DFT results

DFT-r2SCAN predicts that Zn substituting for Al in Ag7Al (space group P4/mmm) (1 in 4) has a substitutional energy of 0.0 eV.
DFT (LDA) gives a Ge atom occupying an Al lattice site in AlB2 (space group P6/mmm) (1/8 substitution) (remark: doubtful: it includes the strain energy of another functional's geometry) a substitutional energy of 2.3 eV.
r2SCAN+D3(BJ) predicts that As substituting for S (site 2 of 4) in SnW2MoS8 (space group P-6m2) (1 in 24) has a substitutional energy of 2.0 eV.
DFT-PBEsol gives a Cd atom occupying a Zn lattice site in orthorhombic Cu2ZnSiSe4 (1/4 substitution) a substitutional energy of 0.2 eV.
DFT-HSE06 predicts that a Cd atom occupying a Pd lattice site (12-fold site) in HfPd5Al (space group P4/mmm) (1/20 substitution) has a substitutional energy of 1.3 eV.
PET-MAD-S 1.6 (machine-learned potential) gives Zr substituting for Sr (9-fold site) in Sr5MgZn2 (space group Fmmm) (1 in 20) a substitutional energy of 1.5 eV.
DFT-r2SCAN predicts that a Sn atom occupying a Ga lattice site in InGa2AlSb4 (space group P-42m) (1/8 substitution) (remark: doubtful) has a substitutional energy of 1.1 eV.
DFT-PBEsol predicts that a Hf atom occupying a Sc lattice site in B2 ScCo (1/16 substitution) has a substitutional energy of -0.2 eV.
MS-B86bl predicts that a Ti atom occupying an Al lattice site in β1-Cu3Al (1/8 substitution) (remark: doubtful: it includes the strain energy of another functional's geometry) has a substitutional energy of 1.0 eV.
DFT-HSE06 predicts that a Mg atom occupying a Na lattice site in NaHF2 (space group Pnnm) (1/8 substitution) (remark: doubtful: it includes the strain energy of another functional's geometry) has a substitutional energy of 2.1 eV.
mBEEF predicts that an Au atom occupying an Ir lattice site in ZrIr2Zn (space group Fm-3m) (1/16 substitution) (remark: doubtful: it includes the strain energy of another functional's geometry) has a substitutional energy of 0.9 eV.
DFT-PBEsol predicts that Sn substituting for Ga (site 2 of 3) in Sc3ZnGa2 (space group P-3m1) (1 in 12) has a substitutional energy of 0.1 eV.